Calculated properties

r²SCAN with HSE06 band edges gives the AlGaN2(000-1)–NbPtSi interface (remark: this method failed its lab check) an electron barrier of 1.80 eV and a hole barrier of 2.38 eV.
r²SCAN with HSE06 band edges gives NiSi2 on BAs(001) (remark: this method failed a lab check: a barrier's change between two contacts on one III–V crystal; this method failed a lab check: a barrier's change between two nitrides or other such compounds on Si or Ge) an electron barrier of 1.40 eV and a hole barrier of 0.36 eV.
r²SCAN+rVV10 with HSE06 band edges predicts that P63/mmc Zn(0001) on P41212 SiO2(101) (remark: this method failed a lab check: a barrier's change between two metals on one substrate) has an electron barrier of 3.27 eV and a hole barrier of 4.28 eV.
r²SCAN with HSE06 band edges gives the AlGaN2(10-10)–Ni3Sn4 interface (remark: this method failed its lab check) an electron barrier of 2.04 eV and a hole barrier of 2.14 eV.
r²SCAN with HSE06 band edges predicts that Hf2Au on Si(111) (remark: this method failed its lab check) has an electron barrier of 0.28 eV and a hole barrier of 0.84 eV.
r²SCAN+rVV10 with HSE06 band edges predicts that TaSe2/SnS monolayer (remark: this method failed a lab check: a barrier's change between two contacts, against spectra) has an electron barrier of 1.879 eV and a hole barrier of 0.259 eV.
r²SCAN+rVV10 with HSE06 band edges gives a cubic YB6(110)/orthorhombic Sr2In2O5(100) stack (remark: this method failed a lab check: a barrier's change between two metals on one substrate) an electron barrier of 0.82 eV and a hole barrier of 1.48 eV.
r²SCAN+rVV10 with HSE06 band edges predicts that a film of V(110) on AlF3(11−20) (rhombohedral trifluoride type) has an electron barrier of 3.30 eV.